DFT results

compound	space group	system	method	remark	result	experiment
orthorhombic Sn3Si2Ge	Imm2, no. 44	-0.5% biaxial strain in the (001) plane	PBE0-1/3	-	softest optical mode frequency at q = 0 (negative if unstable) 69.47 1/cm	-
monoclinic Cu2HfS3	P21/m, no. 11	-	DFT (PBEsol)	without LO-TO splitting	top zone-centre optical mode 405 1/cm	-
Mg3HgZn2Te6	P3m1	-	DFT-LDA	-	CBM effective mass 0.09 m_0	-
Cs2ZnPbCl6	Fm-3m	-	HSE06 hybrid DFT	-	density ρ 4.083 g/cm3; average nearest-neighbour interatomic distance 2.784 angstrom; unit-cell edge length a 10.69 angstrom; avg. NN distance at the Zn site (6 neighbors) 2.487 angstrom	-
TiMoPt2Al4	Pmmm	-	AM05	-	V/N 14.7 Å³/atom	-
stannite-type Cu2CdSiTe4	-	+3% biaxial strain in the (110) plane	HSE06 hybrid DFT	-	calculated lowest direct band-gap energy E_dir 1.022 eV; strain energy per atom 14.46 meV/atom; average in-plane stress (σ_xx + σ_yy)/2 (tensile > 0) 2.644 GPa	-
hexagonal ScCd2	P6/mmm, no. 191	on the lattice of YCd2	HSE06 hybrid DFT	-	D(E) averaged from about 0.2 eV below to about 0.2 eV above E_F 0.665 states/eV per atom; mean carrier speed at the Fermi energy 5.580 10⁵ m/s	-
ilmenite-type ZnTiO3	R-3	-	r2SCAN meta-GGA	-	low-frequency dielectric constant 24.4	static permittivity 19 (ilmenite, ceramic, microwave, 10 GHz)
trigonal Cd2MgS2Te	P3m1, no. 156	-	DFT (PBEsol)	-	density ρ 4.506 g/cm3; average nearest-neighbour interatomic distance 2.560 angstrom; unit-cell edge length a 4.237 angstrom; lattice parameter c 10.45 angstrom; avg. NN distance at the Mg site (4 neighbors) 2.590 angstrom	-
hexagonal Ti2PtAuIn2	P-6m2, no. 187	-	MACE-MPA-0 (machine-learned potential)	-	softest optical mode frequency at q = 0 (negative if unstable) 41.51 1/cm	-
cubic RbCs2As	Fm-3m, no. 225	-	HSE06 hybrid DFT	-	CBM effective mass 0.17 m_0	-
tetragonal CdHg2Zn2S5	I-4m2, no. 119	on the lattice of CdHg2Zn2Se5	DFT (PBEsol)	without LO-TO splitting	top zone-centre optical mode 253 1/cm	-